At the DFT (PBEsol) level, Cd substituting for In in Au4Zn3In (space group Pmma) (1 in 4) shows a doped-site bond distance d$_{avg}$, averaged over the 14 nearest neighbours of 2.983 Å and a lattice volume change on a per-atom basis of -0.395 %. According to r2SCAN meta-GGA, a magnesium atom occupying a titanium lattice site in cubic titanium palladium antimonide (Ti$_6$PdSb) (space group Pm$\bar{3}$, no. 200) (Mg doping level: 16.7%) has a doped-site bond distance d$_{avg}$, averaged over the 14 nearest neighbours of 3.008 Å and a lattice volume change on a per-atom basis of 2.893 %. According to r2SCAN meta-GGA, La substituting for Mo in A15 Mo3Sn (space group Pm-3n) (16.7% La) has a doped-site bond distance d$_{avg}$, averaged over the 14 nearest neighbours of 3.147 Å and a lattice volume change on a per-atom basis of 13.62 %. At the r2SCAN meta-GGA level, a calcium atom occupying an yttrium lattice site in tetragonal YGa$_5$Al intermetallic (space group P4/mmm, no. 123) (Ca doping level: 16.7%) shows a doped-site bond distance d$_{avg}$, averaged over the 14 nearest neighbours of 3.102 Å and a lattice volume change on a per-atom basis of -0.163 %. At the r2SCAN meta-GGA level, a platinum atom occupying a rhodium lattice site (next to 8 Al and 6 Ni) in tetragonal RhNiAl$_2$ intermetallic (space group P4/mmm, no. 123) (Pt doping level: 16.7%) shows a doped-site bond distance d$_{avg}$, averaged over the 14 nearest neighbours of 2.732 Å and a lattice volume change on a per-atom basis of 0.694 %. At the r2SCAN meta-GGA level, As substituting for Nb in Nb3Te (space group Pm-3n) (8.33% As) shows a doped-site bond distance d$_{avg}$, averaged over the 14 nearest neighbours of 3.188 Å and a lattice volume change on a per-atom basis of 2.300 %. According to DFT (PBEsol), Zn substituting for Li (14-fold site) in Li3MgAl4 (space group P-4m2) (1 in 12) (remark: doubtful: the cells may differ in a second way, such as a distortion that only some of them made, so their differences needn't come from the stated change) has a doped-site bond distance d$_{avg}$, averaged over the 14 nearest neighbours of 2.959 Å.